DFT results

formula & symmetry & system & theory & remark & result \\
\hline
yttrium orthoaluminate & #155 & uniaxially strained by +2.4% along [1$\bar{1}$00] & DFT (r2SCAN) & without LO-TO splitting & highest zone-center phonon 710 cm-1 \\
ordered Sn$_{0.5}$Si$_{0.5}$O$_{2}$ & #47 & under 10 GPa pressure & DFT-PBE & - & calculated band gap 1.9 eV \\